| formula | space group | method | mean distance from Ti to its 7 nearest neighbours [Å] |
|---|---|---|---|
| TiS2 | P21/c | DFT (r2SCAN) | 2.494 |